Calculated properties

r2SCAN meta-GGA gives Rh replacing Ti in tetragonal perovskite BaTiO₃ (remark: the perfect host is probably unstable at 0 K; the spin is unsure) an on-site magnetic moment of Rh in the +1 charge state, integrated over the PAW sphere of 1.06 μ_B, an on-site magnetic moment of Rh in the 0 charge state, integrated over the PAW sphere of 0.60 μ_B and an on-site magnetic moment of Rh in the -2 charge state, integrated over the PAW sphere of 0.81 μ_B.